{"formula": "amorphous SiO2 with 4.1 OH per nm²", "case": "reaction O-H* + SiH2(NEt2)2 → O-SiH2(NEt2)* + HNEt2 (first ligand exchange), 1.45 nm² cell", "xc": "ωB97M-V//r2SCAN+rVV10", "remark": "r2SCAN+rVV10 missed its lab check on barriers; a higher saddle may lie on the way; one patch of a glass that a learned potential made; the by-product is still bonded", "reverse reaction barrier relative to the adsorbed product state [eV]": 0.21}
{"formula": "(100)-(2×1) Si0.5Ge0.5 with one H on each dimer atom", "case": "etch step (*Ge)2SiF2 + HF(g) + H2O(g) → (*Ge)SiF3 + *GeH + H2O(g) (HF breaking the Si-Ge back bond, with H2O as the proton's relay; once the site has reacted with 1 HF), Si site with initial d(Si–F) = 1.60, 1.60 Å and d(Si–Ge) = 2.37, 2.37 Å, 1.22 nm² supercell", "xc": "r2SCAN+rVV10", "remark": "this method missed its lab check on barriers; a higher saddle may lie on the way; one random arrangement of the alloy; the saddle covers only a later part of the step; the saddle covers only part of the step", "activation energy of the reverse reaction, measured from the adsorbed products [eV]": 1.44}
{"formula": "hydrogen-passivated germanium (001) 2×1 surface at −3.0% strain parallel to the surface", "case": "reaction H* + H* → H2(g) (recombinative desorption) at neighbouring atoms of two dimers in one row (Ge-H and Ge-H), A = 2.41 nm² per surface cell", "xc": "rev-vdW-DF2//r2SCAN+rVV10", "remark": "r2SCAN+rVV10 missed its lab check on barriers; its electronic state is in doubt", "reverse reaction barrier relative to the adsorbed product state [eV]": -0.04}
{"formula": "oxygen vacancy near the a-HfO2/a-InGaZnO4 interface", "case": "0.0 Å into the amorphous HfO2 from interface 1, total charge +2, reaction: H in the O vacancy + H on a nearby anion → the vacancy + H2", "xc": "HISS", "remark": "one path at one site in one model; may include a change elsewhere in the stack; the products have a lower arrangement; not checked against measurements", "barrier height for the reverse reaction [eV]": 0.70, "energy change of the reaction (products minus reactants) [eV]": 0.99}
{"formula": "amorphous Si3N4 with 4.3 NH2 and 4.3 NH per nm²", "case": "etch step (*N)3Si(NH2) + HF(g) + H2O(g) → (*N)3SiF + H2O(g) + NH3(g) (HF replacing NH2, with H2O as the proton's relay), at the Si that starts bonded to N at 1.73, N at 1.73, N at 1.79 and N at 1.79 Å, whose 1.73 Å bond breaks, 1.16 nm² cell", "xc": "r2SCAN+rVV10", "remark": "this method missed its lab check on barriers; a higher saddle may lie on the way; its edge-sharing tetrahedra may be unusually reactive; one patch of a glass that a learned potential made; one site of one small amorphous model; the saddle covers only a later part of the step; the saddle covers only part of the step; the surface is metastable, as it has a lower form", "activation energy of the reverse reaction starting from the adsorbed products [eV]": 1.51}
{"formula": "Si(111), with one F on each top Si atom", "case": "etch step (*Si)SiF3 + F2(g) → *SiF + SiF4(g) (F2 breaking the last Si-Si back bond; once the site has reacted with 2 F2), 1.15 nm² cell", "xc": "RPBE//r2SCAN+rVV10", "remark": "r2SCAN+rVV10 missed its lab check on barriers; a higher saddle may lie on the way; a lower path may exist; an adsorbed atom starts beneath the surface; other bonds change too; the etchant has already bound at the start; the saddle covers only part of the step; the saddle may be that of another motion", "activation energy of the reverse reaction, measured from the adsorbed products [eV]": 7.24}
{"formula": "GaN(0001), with three Cl for every four top Ga atoms", "case": "etch step *GaCl2 + *N + HF(g) + HF(g) → *GaCl2-F + *N-H + HF(g) (HF splitting its H-F bond over GaCl2 and N, with a second HF as the proton's relay), surface area of 1.05 nm² per cell", "xc": "ωB97M-V//r2SCAN+rVV10", "remark": "not checked against measurements; a higher saddle may lie on the way; other bonds change too; the polar slab has an unscreened field; the product isn't quite the equation's; the saddle covers only a later part of the step; the saddle covers only part of the step", "backward barrier from an intermediate [eV]": 0.84}
{"formula": "clean (100) facet of MgO", "case": "etch step SF4(g) → F (on 1 Mg) + SF3 (on 2 Mg and 1 O) (SF4 breaking its S-F bond), simulation cell of 1.41 nm²", "xc": "RPBE//r2SCAN+rVV10", "remark": "not checked against measurements; a barrierless path may exist; the path starts from an adduct; the saddle covers only a later part of the step; the saddle covers only part of the step", "energy barrier for the reverse reaction [eV]": 0.24}